DFT results

## Nb₂Rh₉Zn [P4/mmm]
DFT (r2SCAN) results
4d-projected electron count per Nb site in the occupied bands: 4.0
band center ε_4d − EF of occupied Nb states: -3.20 eV
4d-projected electron count per Rh site in the occupied bands: 8.2
band center ε_4d − EF of occupied Rh states: -2.84 eV
3d-projected electron count per Zn site in the occupied bands: 10
band center ε_3d − EF of occupied Zn states: -7.01 eV

## Ca₃Sn₁₃ [Amm2]
DFT (r2SCAN) results
resistivity–mean free path product along the worst axis: 27.2 ×10⁻¹⁶ Ω m²

## Ti₃Mn [P4/mmm]
DFT (r2SCAN) results
Vzz(Mn): 1.00 ×10²¹ V/m²
EFG asymmetry parameter η at the Mn site: 0.00
Mn NQCC (absolute value): 7.94 MHz
maximum manganese nuclear quadrupole resonance (NQR) frequency: 2.38 MHz

## Sc₄NiRh₂Ag [R-3m]
DFT (r2SCAN) results
ε1 at 633 nm: -3.7
imaginary relative permittivity (2nk) at 633 nm: 8.6

## Y₆Si₂TeSe₃ [C2/m]
r2SCAN+rVV10 results
interband contribution to ε2 at 0.5 eV: 5.9
interband contribution to ε2 at 0.75 eV: 11
interband contribution to ε2 at 1 eV: 5.6
interband contribution to ε2 at 1.25 eV: 6.6
interband contribution to ε2 at 1.5 eV: 8.2
interband contribution to ε2 at 2 eV: 8.2

## Ac₂Ir₅B₄ [Fmmm]
DFT (r2SCAN) results
interband contribution to ε2 at 3 eV: 13
interband contribution to ε2 at 5 eV: 9.8

## Ba5Al5Si [P-6m2]
DFT (r2SCAN) results
closest Al–Al contact distance: 2.69 Å
dNN(Ba–Al): 3.46 Å
dNN(Ba–Si): 3.46 Å
closest Ba–Ba contact distance: 3.72 Å

## In₂AlF₉ [P321]
DFT (r2SCAN) results
mean Bader charge on indium atoms: 2.28 e
mean Bader charge on aluminum atoms: 2.65 e
mean Bader charge on fluorine atoms: -0.80 e

## PdTeSe₄ [C2/m]
hybrid DFT (HSE06) results
calculated SOC-corrected band gap: 0.00 eV

## TiRuPtCu [Pmmm]
DFT (r2SCAN) results
resistivity–mean free path product along the worst axis: 18.6 ×10⁻¹⁶ Ω m²
spin polarisation of the current: -18 %

## Hf2IrN2 [I4/mmm]
DFT (r2SCAN) results
interband contribution to ε2 at 3 eV: 6.8
interband contribution to ε2 at 5 eV: 9.8

## BiCu₂O₄ [Fddd]
r2SCAN+U results
magnetization M: 0.00 μB/atom

## NiRhPt [Cm]
DFT (r2SCAN) results
mean Bader charge on nickel atoms: 0.38 e
mean Bader charge on rhodium atoms: 0.03 e
mean Bader charge on platinum atoms: -0.42 e

## V3Cr5 [P4/mmm]
DFT (r2SCAN) results
formation energy from the elements: 0.03 eV per atom

## CsHSO4 [P21/c]
DFT (r2SCAN) results
elastic stiffness C44: 11.3 GPa
elastic stiffness C55: 6.3 GPa
elastic stiffness C66: 7.4 GPa
elastic stiffness C15: 0.1 GPa
elastic stiffness C25: 0.2 GPa
elastic stiffness C35: -6.4 GPa

## DyGa₃ [R-3m]
DFT (r2SCAN) results
resistivity–mean free path product along the worst axis: 27.8 ×10⁻¹⁶ Ω m²